Crystal & Case & Theory & Remark & Result \\
\hline
uncharged 180° domain wall in an NbOI2-type monolayer of NbOBr2 & started within a pair of chains, two walls per 4 cells & r2SCAN+rVV10 & not checked against measurements; the wall may be at a saddle, and functionals differ widely & DW energy EDW (negative if the striped state is preferred) 0.94 meV/Å; wall width (from the steepest gradient between rows) 3.1 Å; maximum polar displacement between domain walls normalized to the single-domain value 1 \\
uncharged 180° domain wall in an NbOI2-type monolayer of NbOI2 & at +4% strain along the metal-oxygen chain axis with the other axis held, started between two pairs of chains, two walls per 2 cells & r2SCAN+rVV10 & not checked against measurements; the wall may be at a saddle, and functionals differ widely & DW energy EDW (negative if the striped state is preferred) 0.85 meV/Å; maximum polar displacement between domain walls normalized to the single-domain value 1 \\